Calculated properties

- NaFeO2 [P63mc]: r2SCAN+U volumetric mass density 4.29 g/cm3, E_compound − E_competing phases 34 meV/atom; vs experimental value: NaFeO2 (phase not stated): density 4.05 g/cm³
- MnOF [C2/m]: r2SCAN+U highest magnetic moment on any atom 3.35 μB, μ0M 0.00 T, ferromagnetic stabilization energy relative to the lowest competing magnetic order -36 meV per magnetic atom
- KB3O4F2 [P2_1]: GGA-PBE mean atomic volume 16.0 Å³/atom
- NaBaVO4 [P-1]: r2SCAN+U formation enthalpy -2.76 eV atom⁻¹
- B3O3N [P63/m]: GGA-PBE net spin moment 0.00 μB per atom
- Rb3DyF6 [Fm-3m]: HSE (remark: 4f levels left out) calculated bandgap 7.79 eV
- ScCo3C [Cmcm]: r²SCAN net spin moment 0.00 μB per atom
- KFe3O5 [C2/m]: r2SCAN+U formation enthalpy -1.73 eV atom⁻¹
- PuAsSe [P4/nmm]: GGA-PBEsol mean atomic volume 21.1 Å³/atom
- Pt2SeBr2 [I-4m2]: r2SCAN+rVV10 volumetric mass density 8.60 g/cm3, E_compound − E_competing phases 10 meV/atom, cohesive energy 3.91 eV atom⁻¹
- CuAuI4 [P4_2/m]: HSE calculated bandgap 1.20 eV
- RbCrCl3 [C2/c]: PBE+U net spin moment 0.00 μB per atom
- CuMgScS3 [R3m]: r2SCAN+rVV10, fully quasi-harmonic orientationally averaged coefficient of linear thermal expansion αL at 300 K from fully quasiharmonic r²SCAN calculations 14.2 ppm/K
- Mg2ZnNiO4 [P4/mmm]: GGA-PBE volumetric mass density 5.10 g/cm3, E_compound − E_competing phases 75 meV/atom, cohesive energy 4.50 eV atom⁻¹
- RhSn [P213]: r²SCAN bulk modulus 160 GPa
- HfNb3Co8 [R3m]: r²SCAN net spin moment 0.97 μB per atom
- HoOCl [P4/nmm]: r2SCAN+rVV10 bulk modulus 92 GPa
- K3Pt4Sn4 [I-43m]: GGA-PBE mean atomic volume 26.4 Å³/atom
- RbKO [F-43m]: r²SCAN volumetric mass density 3.30 g/cm3, E_compound − E_competing phases 12 meV/atom, cohesive energy 2.58 eV atom⁻¹
- RbLiHfO3 [Cmcm]: r2SCANh net spin moment 0.00 μB per atom
- SnTa2O6 [C2/c]: r2SCAN+rVV10 net spin moment 0.00 μB per atom
- NaPbIrF6 [P312]: r²SCAN volumetric mass density 6.35 g/cm3, cohesive energy 4.04 eV atom⁻¹
- NaAgO2 [P2_1/c]: r²SCAN volumetric mass density 5.23 g/cm3, cohesive energy 3.17 eV atom⁻¹
- ThCoGaH2 [P-6m2]: r2SCAN+rVV10 formation enthalpy -0.39 eV atom⁻¹
- PaF4 [P2_13]: r²SCAN net spin moment 0.20 μB per atom
- PbGe(AsO4)2 [C2/m]: AFQMC on cohesion (against r2SCAN) AFQMC correction to E_coh 0.06 eV atom⁻¹
- LaMoO4 [P-1]: r²SCAN net spin moment 0.00 μB per atom
- Mg2VO3 [P-3m1]: HSE calculated bandgap 3.15 eV
- Rb2TlAlF6 [Fm-3m]: HSE calculated bandgap 6.49 eV
- Sb2TeSe2 [R3m]: rev-vdW-DF2 formation enthalpy -0.22 eV atom⁻¹
- CaYbO2 [R-3m]: r²SCAN formation enthalpy -3.19 eV atom⁻¹
- MgIrGe [P4/nmm]: r²SCAN mean atomic volume 17.2 Å³/atom